| Crystal | System | Functional | Remark | Result |
|---|---|---|---|---|
| the reaction Ta((CH3)3CNH)(NH3)* → Ta((CH3)3CNH2)(NH2)* on N-terminated ε-TaN(10-11) | - | RPBE//rev-vdW-DF2 | - | reaction barrier measured from the adsorbed reactant 0.66 eV |
| the reaction Al(CH3)3F* → Al(CH3)3* + F* on Mo(111) | - | RPBE//rev-vdW-DF2 | the saddle is mainly another motion than the bond's breaking | reaction barrier measured from the adsorbed reactant 0.31 eV |
| reaction CH3C(CH2)CHC(CH3)CH2O* → dmpd* + O* on Ru(10-11) | dmpd: 2,4-dimethylpentadienyl | optB88-vdW//rev-vdW-DF2 | the same calculation in rev-vdW-DF2 missed its lab check | reaction barrier measured from the adsorbed reactant 0.58 eV |
| dissociation of adsorbed CHOH into adsorbed CH and OH on the Si-terminated NiSi₂(111) surface | - | optB88-vdW//rev-vdW-DF2 | the same calculation in rev-vdW-DF2 missed its lab check | reaction barrier measured from the adsorbed reactant 0.64 eV |
| WOI₄* → WI₄* + O* on the Si-terminated tetragonal WSi₂(112) surface | - | optB88-vdW//rev-vdW-DF2 | the same calculation in rev-vdW-DF2 missed its lab check; the surface itself rearranges; only an estimate, as no saddle converged | reaction barrier measured from the adsorbed reactant 0.75 eV; energy of the activated complex relative to the reactant in the gas phase -2.89 eV |
| reaction TiCpCl2* → TiCl2* + (Cp)* on Si-terminated C54-TiSi2(111) | - | rev-vdW-DF2 | this method missed its lab check; the saddle is mainly another motion than the bond's breaking | reaction barrier measured from the adsorbed reactant 1.05 eV |
| N(CH₃)₂* + SiH₂* formation from SiH₂N(CH₃)₂* on the (210) plane of HfSi with a terminating Si layer (unit cell edges b < c < a) | - | optB88-vdW//rev-vdW-DF2 | the same calculation in rev-vdW-DF2 missed its lab check | reaction barrier measured from the adsorbed reactant 0.83 eV |
| HCOOH* → CHOH* + O* on Ir(111) | - | optB88-vdW//rev-vdW-DF2 | the same calculation in rev-vdW-DF2 missed its lab check | reaction barrier measured from the adsorbed reactant 0.92 eV; energy of the activated complex relative to the reactant in the gas phase 0.17 eV |
| the reaction CHCHO* → HCO* + CH* on Rh(111) | - | r2SCAN+rVV10//rev-vdW-DF2 | the same calculation in rev-vdW-DF2 missed its lab check; the slab's lower magnetic state isn't used | reaction barrier measured from the adsorbed reactant 0.55 eV |
| CH₂C(CH)C(CH₂)CH₂* → CH₂C(C)C(CH₂)CH₂* + H* on the Al-terminated RuAl(100) surface | - | optB88-vdW//rev-vdW-DF2 | the same calculation in rev-vdW-DF2 missed its lab check | reaction barrier measured from the adsorbed reactant 1.54 eV |
| reaction SiH2Cl2* → SiH2Cl* + Cl* on Si-terminated CoSi2(111) precovered with 6.3 CH2CHCH2 per nm² | 1.12 nm² of surface per periodic cell | rev-vdW-DF2 | this method missed its lab check on clean surfaces' barriers; the surface itself rearranges; the layer rearranges into a higher form than its reference, and a lower one may exist; the search may have missed a lower arrangement of the layer; only an estimate, as no saddle converged | reaction barrier measured from the adsorbed reactant 6.88 eV; reverse reaction barrier with respect to separately adsorbed products 6.14 eV |
| dissociation of adsorbed Mo(NH)I₂ into adsorbed MoNI₂ and H on Mo/N-terminated β-Mo₂N(001) | - | rev-vdW-DF2 | this method missed its lab check; the program warned about an electronic state | reaction barrier measured from the adsorbed reactant 1.17 eV |
| SiH₂Cl* → SiH₂* + Cl* on Cu(111) | - | rev-vdW-DF2 | this method missed its lab check | reaction barrier measured from the adsorbed reactant 0.30 eV |
| the reaction Ti(NH)F3* → Ti(NH)F2* + F* on N/Ti-terminated TiN(100) | - | RPBE//rev-vdW-DF2 | - | reaction barrier measured from the adsorbed reactant 1.34 eV |
| surface reaction SiF₄(ad) → SiF₃(ad) + F(ad) on the Si termination of tetragonal MoSi₂(112) in the presence of preadsorbed Si (7.3 atoms per nm²) | 1.24 nm² of surface per periodic cell | optB88-vdW//rev-vdW-DF2 | the same calculation in rev-vdW-DF2 missed its lab check on clean surfaces' barriers; the search may have missed a lower arrangement of the layer | reaction barrier measured from the adsorbed reactant 0.62 eV; energy of the activated complex relative to the reactant in the gas phase 0.27 eV; coverage-induced shift of the transition-state energy from its clean-surface value, both relative to the gas phase -0.25 eV |
| elementary step *CH₂CHCHCCH₂ → *CH₂CCHCCH₂ + *H on the Ni/Si-terminated (010) facet of NiSi in the cell setting with b < a < c | - | optB88-vdW//rev-vdW-DF2 | the same calculation in rev-vdW-DF2 missed its lab check; only an estimate, as no saddle converged | reaction barrier measured from the adsorbed reactant 1.10 eV; energy of the activated complex relative to the reactant in the gas phase -2.17 eV |
| reaction Al(hfac)I2* → AlI2* + hfac* on Al-terminated θ-CuAl2(001) | hfac: hexafluoroacetylacetonate | r2SCAN+rVV10//rev-vdW-DF2 | the same calculation in rev-vdW-DF2 missed its lab check; an adsorbate has partly split | reaction barrier measured from the adsorbed reactant 0.83 eV |
| surface dissociation step CH₂NH₂* + * → CH₂NH* + H* on Al/Rh-terminated RhAl(110) | - | RPBE//rev-vdW-DF2 | - | reaction barrier measured from the adsorbed reactant 1.07 eV |
| the reaction Al(CH2CHCH2)(N(CH3)2)2* → Al(N(CH3)2)2* + CH2CHCH2* on Al/Ir-terminated IrAl(110) | - | RPBE//rev-vdW-DF2 | - | reaction barrier measured from the adsorbed reactant 0.62 eV; energy of the activated complex relative to the reactant in the gas phase -0.84 eV |
| the reaction HCN* → CN* + H* on Si-terminated IrSi(011) (axes b < a < c) | - | RPBE//rev-vdW-DF2 | - | reaction barrier measured from the adsorbed reactant 1.06 eV; energy of the activated complex relative to the reactant in the gas phase 0.39 eV |
| surface dissociation step CH₂OH* + * → CHOH* + H* on Al/Sc-terminated Al₃Sc(111) | - | rev-vdW-DF2 | this method missed its lab check | reaction barrier measured from the adsorbed reactant 1.19 eV |
| the reaction SiH3N(CH3)2* → N(CH3)2* + SiH3* on Co/Si-terminated CoSi(100) | - | optB88-vdW//rev-vdW-DF2 | the same calculation in rev-vdW-DF2 missed its lab check; it probably has a faster way to split | reaction barrier measured from the adsorbed reactant 1.03 eV; energy of the activated complex relative to the reactant in the gas phase -0.94 eV |
| CH₃CH* dissociation to CH₂CH* + H* on the (110) face of the γ phase of TiAl, Al-terminated | - | r2SCAN+rVV10//rev-vdW-DF2 | the same calculation in rev-vdW-DF2 missed its lab check; the slab's lower magnetic state isn't used | reaction barrier measured from the adsorbed reactant 1.16 eV |
| ligand-to-surface H transfer converting Ti(CH₃CH(CH₂)CH₃)I3* to Ti(CH₃C(CH₂)CH₃)I3* + H* on Al₃Ti(110) (Al-terminated) | - | r2SCAN+rVV10//rev-vdW-DF2 | the same calculation in rev-vdW-DF2 missed its lab check; may include the slab's own magnetism; further bonds break past the saddle | reaction barrier measured from the adsorbed reactant 1.21 eV |
| SiCl₂F₂* → SiClF₂* + Cl* on the Si-terminated NbSi₂(10-12) surface | - | r2SCAN+rVV10//rev-vdW-DF2 | the same calculation in rev-vdW-DF2 missed its lab check | reaction barrier measured from the adsorbed reactant 0.47 eV; energy of the activated complex relative to the reactant in the gas phase 0.12 eV |
| Al(CH₃)₂BrCl* → Al(CH₃)₂Br* + Cl* on the Al-terminated Al₃Ta(110) surface | - | optB88-vdW//rev-vdW-DF2 | the same calculation in rev-vdW-DF2 missed its lab check; an earlier saddle may be higher | reaction barrier measured from the adsorbed reactant 0.58 eV |
| SiH₂Br* → SiHBr* + H* on the Si-terminated TaSi₂(10-12) surface | - | rev-vdW-DF2 | this method missed its lab check; further bonds break past the saddle | reaction barrier measured from the adsorbed reactant 0.05 eV |